diamond cubic Si in Fd-3m, Se on Si's site next to interstitial F, charge 0, spin 1/2, about Cs symmetry, nucleus: F with 1 Si at 1.62 Å, part of the defect, 3.13 Å from the atom with the most spin by DD-PBE0 on HSE06 geometries (remark: probably depends on the cell's size; sensitive to the k-mesh) → a_iso(¹⁹F) 20.1 MHz, anisotropic hf coupling A_aniso of ¹⁹F (A∥ = A_iso + 2A_aniso) 4.42 MHz, Voronoi spin population of the atom 0.015 electrons
zircon-type HfSiO4, fluorine dopant on an oxygen site neighboring a titanium dopant on a hafnium site, charge -1, spin 1, about Cs symmetry, nucleus: F with 1 Si at 1.65 Å and 1 Hf at 2.24 Å, part of the defect, 2.75 Å from the atom with the most spin by HSE06 (remark: in a test radical the isotropic part was over 25% off the all-electron value) → a_iso(¹⁹F) 140 MHz, anisotropic hf coupling A_aniso of ¹⁹F (A∥ = A_iso + 2A_aniso) 10.7 MHz
α-Al2O3 in R-3c, F on O's site next to F on O's site, charge +1, spin 1/2, about C2 symmetry, nucleus: F with 2 Al at 1.80 to 1.86 Å, part of the defect, 2.38 Å from the atom with the most spin, mean of 2 alike by DD-PBE0 on HSE06 geometries (remark: this charge is never the stable one) → a_iso(¹⁹F) 1426 MHz, anisotropic hf coupling A_aniso of ¹⁹F (A∥ = A_iso + 2A_aniso) 106 MHz, Voronoi spin population of the atom 0.127 electrons
beta-Ga2O3 in C2/m, fluorine dopant on an oxygen site neighboring a zinc dopant on a gallium site, charge +1, spin 1/2, on the Ga site with 4 O at a mean 1.84 Å and the O site with 3 Ga at a mean 1.91 Å, about C1 symmetry, nucleus: F with 1 Zn at 2.02 Å and 2 Ga at 2.07 to 2.10 Å, part of the defect, 3.1 Å from the atom with the most spin by HSE06 (remark: in a test radical the isotropic part was over 25% off the all-electron value) → a_iso(¹⁹F) -4.16 MHz, anisotropic hf coupling A_aniso of ¹⁹F (A∥ = A_iso + 2A_aniso) 3.40 MHz
monoclinic ZrO2 in P21/c, F on O's site next to interstitial F, charge -1, spin 1/2, on the O site with 3 Zr at a mean 2.09 Å, about C1 symmetry, nucleus: F with 3 Zr at 2.24 to 2.52 Å, 1 F at 2.27 Å and 4 O at 2.36 to 2.54 Å, part of the defect, 2.52 Å from the atom with the most spin by DD-PBE0 on HSE06 geometries → a_iso(¹⁹F) 49.7 MHz, anisotropic hf coupling A_aniso of ¹⁹F (A∥ = A_iso + 2A_aniso) 7.63 MHz, Voronoi spin population of the atom 0.018 electrons
HfZrO4 in Pc, F on O's site next to La on Hf's site, polar orthorhombic phase, Hf and Zr in alternate (001) planes, charge +1, spin 1/2, on the O site with 1 Hf and 2 Zr at a mean 2.11 Å, about C1 symmetry, nucleus: F with 2 Zr at 2.12 to 2.21 Å and 1 La at 2.45 Å, part of the defect, 3.41 Å from the atom with the most spin by PBEsol on HSE06 geometries (remark: a lower, rearranged state exists; in a test radical the isotropic part was over 25% off the all-electron value) → a_iso(¹⁹F) 0.77 MHz, anisotropic hf coupling A_aniso of ¹⁹F (A∥ = A_iso + 2A_aniso) 1.24 MHz
wurtzite GaN in P63mc, Cd on Ga's site next to F on N's site, charge 0, spin 1/2, about C1 symmetry, nucleus: F with 2 Ga at 1.96 Å and 1 Cd at 2.36 Å, part of the defect, 2.48 Å from the atom with the most spin by PBEsol on HSE06 geometries (remark: this charge is never the stable one; in a test radical the isotropic part was over 25% off the all-electron value) → a_iso(¹⁹F) 1446 MHz, anisotropic hf coupling A_aniso of ¹⁹F (A∥ = A_iso + 2A_aniso) 75.4 MHz
4H-SiC, aluminum dopant on a silicon site neighboring a fluorine interstitial, 4H polytype, charge -1, spin 1/2, on the hexagonal site of Si, about C1 symmetry, nucleus: F with 1 Al at 1.77 Å and 1 Si at 1.83 Å, part of the defect, 2.21 Å from the atom with the most spin by PBEsol on HSE06 geometries (remark: this charge is never the stable one; in a test radical the isotropic part was over 25% off the all-electron value) → a_iso(¹⁹F) 118 MHz, anisotropic hf coupling A_aniso of ¹⁹F (A∥ = A_iso + 2A_aniso) 120 MHz
m-HfO2, fluorine dopant on an oxygen site neighboring an indium dopant on a hafnium site, charge -1, spin 1/2, on the O site with 3 Hf at a mean 2.08 Å, about C1 symmetry, nucleus: F with 2 Hf at 2.09 to 2.18 Å, 1 In at 2.28 Å and 1 O at 2.37 Å, part of the defect, 2.28 Å from the atom with the most spin by DD-PBE0 on HSE06 geometries (remark: this charge is never the stable one) → a_iso(¹⁹F) 681 MHz, anisotropic hf coupling A_aniso of ¹⁹F (A∥ = A_iso + 2A_aniso) 41.3 MHz, Voronoi spin population of the atom 0.057 electrons
B1 MgO, fluorine dopant on an oxygen site neighboring a magnesium monovacancy, charge +2, spin 3/2, about C2v symmetry, nucleus: F with 5 Mg at 2.09 to 2.18 Å, part of the defect, 3.05 Å from the atom with the most spin by PBEsol on HSE06 geometries (remark: HSE06, which gave the structure, may spread the hole too far; in a test radical the isotropic part was over 25% off the all-electron value) → a_iso(¹⁹F) -3.52 MHz, anisotropic hf coupling A_aniso of ¹⁹F (A∥ = A_iso + 2A_aniso) -0.99 MHz
diamond-cubic Ge in Fd-3m, vacancy of Ge next to interstitial F, at the measured lattice, charge 0, spin 1/2, about Cs symmetry, nucleus: F with 1 Ge at 1.81 Å, part of the defect, 2.8 Å from the atom with the most spin by PBEsol on HSE06 geometries (remark: sensitive to the k-mesh; in a test radical the isotropic part was over 25% off the all-electron value) → a_iso(¹⁹F) 87.0 MHz, anisotropic hf coupling A_aniso of ¹⁹F (A∥ = A_iso + 2A_aniso) 32.3 MHz